formula  system  method  remark  result
aqueous conversion of [Cu(SO4)(OH)(H2O)4]⁻ (octahedral, doublet, ligand bound by 1 sulfuryl O) to [Cu(SO4)(OH)(H2O)2]⁻ (square pyramidal, doublet, ligand bound by 2 sulfuryl O)  balanced by liquid water; ligand, in any protonation state: sulfate  ωB97M-V/SMD//B3LYP-D4 with 12 explicit outer waters and a learned potential's vibrations  not checked against measurements; unsure by about 10 kJ/mol  Gibbs energy change under standard-state conditions at 25 °C 19.0 kJ mol⁻¹
interstitial O in amorphous In-Zn oxide (In:Zn = 1:3)  at a site where it rests at charge 0 as a peroxide ion, with O bonded to Zn at 1.94 Å, Zn at 2.09 Å, In at 2.42 Å, and O bonded to Zn at 2.01 Å, In at 2.16 Å, Zn at 2.50 Å  r²SCAN  a learned potential made the glass; not checked against measurements, and a related check on crystals missed; a single hole may be bound too weakly; one site in one model  U_eff -0.03 eV
gaseous PdH  name: palladium monohydride  B2GP-PLYP-D3(BJ)//ωB97X-D3(BJ)  not checked against measurements  IP_vert 8.64 eV; first adiabatic ionization energy 8.61 eV; E(neutral) − E(anion) with both at the neutral equilibrium geometry 1.31 eV; EA_ad 1.32 eV; negative-ion vertical detachment energy 1.31 eV
*SiH2F2 → *SiH2F + *F over Rh(211)  -  harmonic transition-state theory on RPBE//rev-vdW-DF2  a bond is so stretched that an adsorbate may be little more than its pieces; it probably has a faster way to split; only an estimate, as no saddle converged; a reactant or product has no intact minimum  log10 of the reverse rate coefficient in s⁻¹ per surface site at 300 °C, for unit coverages of the reacting species 10.7